First-principles data

r²SCAN on r²SCAN+rVV10 geometries gives a surface Co atom (bonded to 9 Co, and to O and C of the adsorbate; 0.1 Å above the adsorbate-free surface's top heavy atom; one of 2 alike) beside the adsorbed product of the step Ru(dmbd)(CO)3 → Ru(dmbd)(CO)2* + CO* (dmbd = 2,3-dimethylbutadiene) on clean Co(0001) surface (coverage 1.19 per nm²) (remark: the product may have lower forms) a Q_Bader of Co (ground state) of 0.18 e, a final-state partial charge on Co from Bader analysis, including the charge of the core hole of 0.06 e, a site-resolved Co spin moment in the electronic ground state of 1.77 Bohr magnetons and a local spin moment ms(Co) with the core hole present of 0.49 Bohr magnetons.